CuZr$_{2}$O$_{5}$ [Cmmm] by DFT-r2SCAN -> cell volume per atom 14.5 Å3/atom
NaMnP [R$\bar{3}$m] by DFT-r2SCAN -> cell volume per atom 19.8 Å3/atom
MgCdSi [Pm] by DFT-r2SCAN -> cell volume per atom 21.1 Å3/atom
CuCoIn$_{2}$Se$_{5}$ [P$\bar{3}$] by r2SCAN+rVV10 -> cell volume per atom 24.0 Å3/atom